Simulation summary

RPBE predicts that a single Ni adatom on Ni(111) under 1.5% of biaxial tension has a nearest Ni neighbor distance in the transition-state geometry of the most favorable hop of 2.27 Å, an adatom height at the transition state of the easiest hop, relative to the clean surface's outermost atom of 1.77 Å, a q_Bader at the saddle point of the easiest hop of 0.05 e and an adatom spin moment magnitude (Hirshfeld) at the lowest-barrier hopping saddle point of 0.90 μ_B.